Simulation summary

At the HSE06 level, a film, in (11-20) orientation, of ordered GaP<sub>0.5</sub>Sb<sub>0.5</sub> (≈8-Å-thick layer, film plane {110} in the underlying cubic frame, outermost Sb exchanged for Bi) shows an E<sub>vac</sub> − E<sub>CBM</sub> of 3.51 eV. According to r²SCAN, the WMo<sub>2</sub>Si<sub>6</sub>(001) surface (C222) (13.2 Å thick film) has a workfunction of 4.14 eV. According to r2SCAN+D3(BJ), the AgCd(110) surface (Pm-3m) (9.4 Å thick film) has a D(E) averaged from about 0.2 eV below to about 0.2 eV above E<sub>F</sub> of 0.311 states/eV per atom. At the WC level, the Mn<sub>Cu</sub> defect (next to 4 Cu and 8 Ni) in Cu<sub>3</sub>Ni<sub>5</sub> (I4/mmm) (16.7% Mn substitution) shows a total spin magnetic moment of the cell of 7.751 Bohr magnetons and a maximum local spin moment of 3.227 Bohr magnetons. According to HSE06@PBE, the ordered CdSe<sub>0.5</sub>Te<sub>0.5</sub>(11-20) surface (R3m) (8.9 Å thick film) has a computed bandgap energy of 2.04 eV. At the PBE+D4 level, the (101) surface of stishovite (silica) (P4<sub>2</sub>/mnm) (11.3 Å thick film) shows an ionization energy of 7.21 eV. Experiment gives SiO2 (amorphous) an ionisation energy of 9.4 eV. According to PBE, cubic SrTiO3 (Pm-3m) has an electron effective mass of 0.58 m_0. Measurements on it find an electron mass of 1.3 m_e (density-of-states, degenerate n-type, Schottky barrier tunnelling). At the PBEsol level, the HfTiGe<sub>2</sub>Si<sub>2</sub>(110) surface (F222) (8.6 Å thick film) shows a D(E) averaged from about 0.2 eV below to about 0.2 eV above E<sub>F</sub> of 0.622 states/eV per atom. According to r²SCAN, the Si<sub>In</sub> defect (next to 3 As and 1 P) in CuPt-ordered InP<sub>0.5</sub>As<sub>0.5</sub> (sublattice concentration 1/14) (remark: doubtful) has a substitution energy of 1.06 eV. According to MS2, GaB<sub>3</sub>P<sub>4</sub> (P-43m) has an average volume per atom of 13.7 Å^3/atom. At the PBE level, a 2D sheet of SnHf<sub>2</sub>Se<sub>6</sub> shows an E<sub>f</sub> of -1.00 eV/atom. According to PBE, the (110) surface of Heusler TiCo2Sn (Fm-3m) (6.5 Å film) has a workfunction of 4.32 eV.